BeGePAs (Cc), C substituting for P, 1 in 8 | r²SCAN | lattice parameter a: 7.402 Å | unit-cell edge length b: 7.418 Å | c lattice constant: 6.405 Å | mean distance between the dopant and its 4 nearest neighbours: 1.906 Å | change in average atomic volume: -3.202 %
tetragonal Mg2HgZnSe4 (I-42m) | PBEsol | theoretical energy gap: 1.09 eV
tetragonal Nb3WMo4 (P4/mmm) | PBEsol | elastic stiffness coefficient c33: 428.1 GPa | elastic stiffness coefficient c44: 75.09 GPa | νH: 0.325
trigonal ordered Ba0.25Sr0.75Si2 (P-3m1) | r²SCAN | volume: 24.0 Å³/atom
hexagonal Nb2IrAl3 (P63/mmc) | r²SCAN | formation energy from the elements: -0.72 eV per atom
monoclinic La4N2O3 (C2/m) | PBEsol | bulk modulus B0: 93 GPa
orthorhombic ordered CaAl1.5Ga2.5 (C222) | PET-MAD-S 1.6 (machine-learned potential) | volume: 19.7 Å³/atom
Fr5AuBr4 (Fmmm), S substituting for Br (site 2 of 2), 1 in 12 | HSE06 | total spin magnetic moment of the cell: 1 μB
hexagonal Ga3Bi (P63/mmc) | r2SCAN-L (remark: doubtful: it includes the strain energy of another functional's geometry) | formation energy from the elements: 0.19 eV per atom
cubic ScMn3S4 (Pm-3m) | PBEsol (remark: not the ground state) | formation energy from the elements: -0.86 eV per atom
orthorhombic ZrIBr2 (Ama2) | HSE06+D3(BJ) (remark: doubtful: the cell's symmetry or starting geometry may have kept it from a lower structure) | electronic density of states near the Fermi level (within about 0.4 eV): 0.171 states/eV per atom
tetragonal WCo3Al2(110) surface (P4/mmm), 7.7 Å thick | optPBE-vdW | work function Φ: 4.89 eV
CaZnO2 (P3121) | PBEsol+D3(BJ) | harmonic average of the effective mass of holes over crystal directions: 3.029 m_0
tetragonal La5As4Bi(110) surface (I4/mmm), 6.2 Å thick | rev-vdW-DF2 | electronic density of states near the Fermi level (within about 0.2 eV): 0.071 states/eV per atom
rhombohedral Sc6ReO12 (R-3), neutral Sc vacancy (V_Sc), 38 atoms/cell | r²SCAN (remark: doubtful: the cell isn't fully relaxed) | total spin magnetic moment of the cell: 1 μB | maximum atom-resolved spin moment: 0.468 μB
monoclinic Nb9Pd25Au2 (Cm), two solute atoms near each other | HSE12s (remark: doubtful: it includes the strain energy of another functional's geometry) | pair binding energy (negative = bound): 0.093 eV